## Pb6SSe2Te3 [C2/m]
GGA-PBE results
remark: doubtful
CBM effective mass: 0.13 m0

## Nb2Ta3C5 [C2/m], neutral niobium vacancy, 30-atom cell, from the pure elements
GGA-PBE results
remark: doubtful: it includes the strain energy of another functional's geometry
E_form: 3.85 eV

## Na4BiSb3Se8 [R-3m]
GGA-PBE results
D_calc: 5.071 g/cm3
⟨dNN⟩: 2.951 Å
length of lattice vector a: 8.420 Å
cell parameter along the c axis: 20.77 Å
mean nearest-neighbour (NN) distance of bismuth for a coordination number of 6: 2.966 Å
mean nearest-neighbour (NN) distance of antimony for a coordination number of 6: 2.918 Å

## antifluorite Li2Se [Fm-3m]
WC results
calculated bandgap: 3.16 eV

## Al5Cu4Ag [C2/m], neutral copper vacancy (11-fold site), 30-atom cell
GGA-PBE results
average outward movement of the atoms coordinating the defect site: -0.053 Å
maximum change in position of a host atom: 0.263 Å

## In3AlN4 [Pm-3m]
PET-OMat-S (machine-learned potential) results
average volume per atom: 12.1 Å³/atom

## Sc8YGaN10 [P2/m]
PET-MAD-S 1.6 (machine-learned potential) results
arithmetic mean of the Voigt and Reuss shear moduli: 144.3 GPa
Young's modulus (Voigt–Reuss–Hill average): 346.9 GPa
maximum zone-centre vibrational frequency of the computational cell: 680.0 1/cm
mixing energy relative to Sc4GaN5 and Sc4YN5 in the R-3m structure: 16.59 meV per atom

## HfTaSe4, Cl substituting for Se (next to 1 Hf and 2 Ta) in a sheet, 12.5% Cl
GGA-PBE results
separation of the outermost nuclei along the surface normal: 3.482 Å
mean distance between the dopant and its 3 nearest neighbours: 2.695 Å
ΔA_atom/A_atom: 0.513 %

## SnGe2(11-20) surface [P3m1], 8.5 Å film, hydrogen-capped
WC results
EA: 3.57 eV

## Mo2Fe(11-20) surface [P-3m1], 4.3 Å film
GGA-PBEsol results
calculated bandgap: 0.00 eV

## MoFeSi2(001) surface [P2_1], 14.0 Å film
GGA-PBEsol results
⟨dNN⟩: 2.343 Å
vertical distance between the film's topmost and bottommost nuclei: 12.66 Å
shortest interatomic distance d_min: 2.256 Å

## InZnScO4(11-20) surface [R3m], 5.1 Å film
GGA-PBEsol results
calculated bandgap: 1.75 eV